Computed values

crystal	functional	remark	effective work function [eV]
crystalline NbAlC<sub>2</sub>/a-ZrO<sub>2</sub> interface, interfacial oxygen 7 nm⁻²	r2SCAN	a learned potential made the glass; this method failed its lab check	4.039
crystalline Ag<sub>3</sub>Ti/a-Al<sub>2</sub>O<sub>3</sub> interface	r2SCAN	a learned potential made the glass; this method failed its lab check	4.128
crystalline Ta3Ru on amorphous HfO2 with 4.5 O/nm² between them	r2SCAN	a learned potential made the glass; this method failed its lab check	4.058
Ru<sub>3</sub>W/a-ZrO<sub>2</sub> interface	r2SCAN	a learned potential made the glass; this method failed a lab check: effective work function on HfO₂	4.345